Simulation summary

formula; space group; functional; energy of formation [eV/atom]
GaZr2N; P63/mmc, hexagonal; r²SCAN; -1.27
ordered BeTe0.75S0.25; I-42m, tetragonal; r²SCAN+rVV10; -0.60
Zr2YKTe6; P-31m, trigonal; r²SCAN; -1.28
VRuO4; P-421m, tetragonal; r²SCANh; -1.93
AuSbTe; P3m1; r²SCAN+rVV10; -0.08
Mo2CS2; R-3m; r²SCAN+rVV10; -0.58
Zr2PbO2; I4/mmm, tetragonal; r²SCAN; -2.28
AuCsSi2Br6; Pa-3, cubic; r²SCAN; -0.96
orthorhombic InLaO3; -; HSE; -2.60
Na3Te2Br; R-3c, rhombohedral; r²SCAN+rVV10; -1.10
HfNb2Cu; P4/nmm; r²SCAN; -0.06
Ga2V4O13; C2/m; r²SCAN+U; -2.23
Zn2CuZr; Fm-3m, cubic; r²SCAN; -0.19
Be2LiNOF6; P3121, trigonal; r²SCAN+D3; -2.60
LaOI; Imm2, orthorhombic; r²SCAN+rVV10; -3.07
TiCs2O3; Cmce, orthorhombic; r²SCAN; -2.62